DFT results

PbGa2O4 (space group Ama2) by r2SCAN meta-GGA -> effective e33 along the optimum direction 0.41 C/m2, maximum longitudinal piezoelectric strain coefficient 6.5 pC/N, max. piezo charge constant d (shear mode) 16.0 pC/N, magnitude of the piezoelectric charge constant under hydrostatic pressure 3.3 pC/N, longitudinal piezoelectric g constant maximised over direction 60.1 mV m/N, largest squared electromechanical coupling coefficient for thickness vibration 1.3 %
orthorhombic Al5P3S3 (space group Pmm2) by r2SCAN meta-GGA -> effective e33 along the optimum direction 0.22 C/m2, maximum longitudinal piezoelectric strain coefficient 2.9 pC/N, max. piezo charge constant d (shear mode) 7.0 pC/N, magnitude of the piezoelectric charge constant under hydrostatic pressure 0.3 pC/N, longitudinal piezoelectric g constant maximised over direction 41.2 mV m/N, largest squared electromechanical coupling coefficient for thickness vibration 0.6 %
monoclinic Hf2O12P2S (space group Cc) by r2SCAN meta-GGA -> effective e33 along the optimum direction 0.16 C/m2, maximum longitudinal piezoelectric strain coefficient 1.2 pC/N, max. piezo charge constant d (shear mode) 2.2 pC/N, magnitude of the piezoelectric charge constant under hydrostatic pressure 0.4 pC/N, longitudinal piezoelectric g constant maximised over direction 17.4 mV m/N, largest squared electromechanical coupling coefficient for thickness vibration 0.2 %
orthorhombic Cu2Se2SiTe2Zn (space group Fmm2) by r2SCAN meta-GGA -> effective e33 along the optimum direction 0.12 C/m2, maximum longitudinal piezoelectric strain coefficient 1.4 pC/N, max. piezo charge constant d (shear mode) 2.3 pC/N, magnitude of the piezoelectric charge constant under hydrostatic pressure 0.5 pC/N, longitudinal piezoelectric g constant maximised over direction 12.6 mV m/N, largest squared electromechanical coupling coefficient for thickness vibration 0.1 %
hexagonal potassium calcium carbonate fluoride (space group P-6m2) by r2SCAN meta-GGA -> effective e33 along the optimum direction 0.27 C/m2, maximum longitudinal piezoelectric strain coefficient 3.7 pC/N, max. piezo charge constant d (shear mode) 7.4 pC/N, magnitude of the piezoelectric charge constant under hydrostatic pressure 0.0 pC/N, longitudinal piezoelectric g constant maximised over direction 46.2 mV m/N, largest squared electromechanical coupling coefficient for thickness vibration 0.8 %
HgZn2Se3 (space group Cc) by r²SCAN+rVV10 and r²SCAN -> effective e33 along the optimum direction 0.25 C/m2, maximum longitudinal piezoelectric strain coefficient 3.7 pC/N, max. piezo charge constant d (shear mode) 6.8 pC/N, magnitude of the piezoelectric charge constant under hydrostatic pressure 0.6 pC/N, longitudinal piezoelectric g constant maximised over direction 32.0 mV m/N, largest squared electromechanical coupling coefficient for thickness vibration 0.5 %
Na4Ga3Ge3O12Cl (space group P-43n) by r2SCAN meta-GGA -> effective e33 along the optimum direction 0.21 C/m2, maximum longitudinal piezoelectric strain coefficient 3.9 pC/N, max. piezo charge constant d (shear mode) 6.7 pC/N, magnitude of the piezoelectric charge constant under hydrostatic pressure 0.0 pC/N, longitudinal piezoelectric g constant maximised over direction 77.5 mV m/N, largest squared electromechanical coupling coefficient for thickness vibration 0.9 %
tetragonal CuFe2InSe4 (space group I-42m) by r²SCAN+U and PBEsol+U -> effective e33 along the optimum direction 0.06 C/m2, maximum longitudinal piezoelectric strain coefficient 0.9 pC/N, max. piezo charge constant d (shear mode) 1.6 pC/N, magnitude of the piezoelectric charge constant under hydrostatic pressure 0.0 pC/N, longitudinal piezoelectric g constant maximised over direction 8.4 mV m/N, largest squared electromechanical coupling coefficient for thickness vibration 0.0 %